Computed values

crystal & symmetry & theory & remark & energy of mixing ΔE$_{mix}$ (reference states: NaCl and LiCl, both in space group Fm$\bar{3}$m) [meV per atom] \\
\hline
ordered Na$_{0.75}$Li$_{0.25}$Cl & Pm$\bar{3}$m & PET-OMat-S (machine-learned potential) & doubtful: the cell and its end members may not have kept one structure & 25.20 \\
ordered Na$_{0.5}$Li$_{0.5}$Cl & P4/mmm & PET-OMat-S (machine-learned potential) & doubtful: the cell and its end members may not have kept one structure & 37.56 \\